DFT results

Task: estimate the GGA-PBEsol result for PdSn (P6<sub>3</sub>/mmc).
Answer: frequency of the lowest Γ-point optical mode (negative values denote imaginary frequencies) 110.8 1/cm

Q: What does PET-OMat-S (machine-learned potential) give for Ni3Pd (Pmm2)?
A: The frequency of the lowest Γ-point optical mode (negative values denote imaginary frequencies) is 110.1 1/cm.

Q: What does GGA-PBEsol give for LuGaPAs (Pmm2) (ε<sub>biax</sub> = +1.6% in the (010) plane, all other strains zero)?
A: The frequency of the lowest Γ-point optical mode (negative values denote imaginary frequencies) is 55.10 1/cm.

Q: What does PBE+D3(BJ) give for GdOBr (P4/nmm) (-2% biaxial strain in the (001) plane)?
A: The frequency of the lowest Γ-point optical mode (negative values denote imaginary frequencies) is 83.47 1/cm.